First-principles data

| Formula | Symmetry | Case | measured | Functional | Remark | Result |
|---|---|---|---|---|---|---|
| perovskite manganese metatitanate | - | - | MnTiO3 (trigonal, R-3): ordered moment = 4.55 μB (for Mn, 4.2 K) | r2SCAN | not the ground state | largest spin moment on one atom 4.504 μB |
| NaSrCuF6 | P312 | - | - | r2SCAN+D4 | - | largest spin moment on one atom 1.243 μB |
| tetragonal Cl6Cs2CuMn | #139 | - | - | r2SCAN+rVV10 | - | largest spin moment on one atom 4.240 μB |
| Co2Ga3RhZr3 | - | (10-10)-oriented film, about 12 Å thick (on the ordered crystal's own axes), with Mn for the outermost Co | - | PBEsol | doubtful | largest spin moment on one atom 0.277 μB |
| orthorhombic neodymium tritelluride | #63 | - | - | rVV10 | - | largest spin moment on one atom 3.145 μB |
| cubic potassium astatide | #225 | neutral interstitial H, 32-atom cell | - | r2SCAN | doubtful | largest spin moment on one atom 0.729 μB |
| YRuO3 | Pnma | (001) surface, 7.7 Å film | - | HSE06 | - | largest spin moment on one atom 1.829 μB |
| CeNbO4 | I41/a | (001) surface, 5.6 Å film | - | HSE06 | - | largest spin moment on one atom 0.972 μB |
| perovskite zinc metagermanate | #62 | Bi substituting for Ge, 1 in 8 | - | PBEsol | - | largest spin moment on one atom 0.130 μB |
| orthorhombic AsCoFeLaN | #36 | - | - | HSE06 | doubtful | largest spin moment on one atom 2.994 μB |
| tetragonal GaMoO4 | #109 | - | - | vdW-DF2 | - | largest spin moment on one atom 0.834 μB |
| monoclinic Se8V3W | #8 | - | - | HSE06+D3(BJ) | - | largest spin moment on one atom 1.401 μB |
| trigonal LaMnO6Sb | #149 | (11-20)-oriented surface, 10.2 Å film | - | TASK | - | largest spin moment on one atom 3.063 μB |
| monoclinic Cl4F2Rb2V | #12 | - | - | PBEsol+SOC | - | largest spin moment on one atom 0.936 μB; largest orbital moment on one atom, in size 0.037 μB |
| hexagonal CGe2Sn | #187 | neutral native C interstitial, 32-atom cell | - | HSE06 | doubtful | largest spin moment on one atom 0.241 μB |
| rhombohedral Cr2O8Sr3 | #166 | - | - | r2SCAN+rVV10 | doubtful: differences from other cells or methods may come from unequal k-meshes, smearings or other settings | largest spin moment on one atom 0.859 μB |
| monoclinic Mn2Se3V | #6 | - | - | rVV10 | - | largest spin moment on one atom 3.255 μB |
| RbCaBrI2 | P21/m | Se substituting for Br, 1 in 6 | - | PBEsol | doubtful: the result may have an error that comes from the set-up or the analysis | largest spin moment on one atom 0.542 μB |
| monoclinic strontium dialuminate | #15 | Se substituting for Al (site 1 of 2), 1 in 8 | - | r2SCAN | doubtful: the result may have an error that comes from the set-up or the analysis | largest spin moment on one atom 0.221 μB |
| La3MoO6 | R-3 | - | - | r2SCAN+D3(BJ) | not the ground state | largest spin moment on one atom 2.005 μB |
| laurionite-type BaHIO | - | Y substituting for Ba, 1 in 8 | - | optB86b-vdW | doubtful: differences from other cells or methods may come from unequal k-meshes, smearings or other settings | largest spin moment on one atom 0.398 μB |
| monoclinic CuFeI4 | #5 | Ru substituting for Fe, 1 in 6 | - | BEEF-vdW | - | largest spin moment on one atom 3.450 μB |
| hexagonal MnN3Sr3 | #176 | (0001)-oriented surface, 7.8 Å film | - | PBEsol | - | largest spin moment on one atom 1.058 μB |
| orthorhombic LuO3V | #62 | (100)-oriented surface, 8.3 Å film | - | r2SCAN | doubtful: the result may have an error that comes from the set-up or the analysis | largest spin moment on one atom 1.608 μB |